## ordered NaI$_{0.2}$Br$_{0.8}$ (I4/mmm, #139)
r²SCAN+rVV10 results
electron effective mass: 0.33 electron masses

## SrGa$_{2}$Te$_{2}$Se$_{2}$ (Cccm, #66)
r²SCAN+rVV10 results
electron effective mass: 0.33 electron masses

## Cu4GeP8 (I41/a)
r2SCAN results
electron effective mass: 0.38 electron masses

## Mg(VO)$_{2}$(PO$_{4}$)$_{2}$ (P2$_{1}$/c, #14)
r²SCAN+U results
electron effective mass: 3.20 electron masses

## Ba$_{4}$Cu$_{2}$O$_{7}$ (P2$_{1}$/c, #14)
r2SCAN results
electron effective mass: 7.50 electron masses

## Ni$_{2}$PdTiO$_{6}$ (R3, #146)
r²SCAN+U results
electron effective mass: 1.70 electron masses

## CsLaZnTe$_{3}$ (Cmcm, #63)
r²SCAN+rVV10 results
electron effective mass: 0.59 electron masses

## CsK2AsF6 (P21/c)
r2SCAN results
electron effective mass: 2.20 electron masses

## InCrSe$_{3}$ (P2$_{1}$/m, #11)
r²SCAN+rVV10 results
electron effective mass: 0.73 electron masses

## orthorhombic rubidium molybdate (Pnma, #62)
r2SCAN results
electron effective mass: 10.00 electron masses

## Sr$_{2}$CaPbSe$_{4}$ (P2/m, #10)
r²SCAN+rVV10 results
electron effective mass: 0.45 electron masses

## La2MgTiO6 (R-3)
r2SCAN results
electron effective mass: 3.00 electron masses

## TlSeO$_{2}$F (P2$_{1}$/m, #11)
r²SCAN+rVV10 results
electron effective mass: 1.00 electron masses

## NaHIBr (Cm, #8)
r²SCAN+rVV10 results
electron effective mass: 0.42 electron masses

## YWN$_{3}$ (P2$_{1}$/m, #11)
r2SCAN results
electron effective mass: 0.66 electron masses

## Cs2Gd2TeS3 (P3m1)
r²SCAN+rVV10 results
electron effective mass: 0.59 electron masses